Simulation summary

Calculations on the band of the bend of OH bonded to Hf and Zr (one mode per cell) at the reacting site after the step Zr-O-H* + Hf(NMe2)4 → Zr-O-Hf(NMe2)3* + HNMe2 (earlier: ZrCl4 binds at O-H and loses Cl as HCl, then H2O replaces the grafted group's Cl with OH, releasing HCl (three times)) on hydroxylated α-cristobalite SiO2(101) (single silanols, 4.9 OH/nm²) (1.6 nm² surface cell) with rev-vdW-DF2 (remark: such values missed their lab check in r2SCAN+rVV10; the product may have lower forms) yield a harmonic normal-mode frequency of 458 cm-1.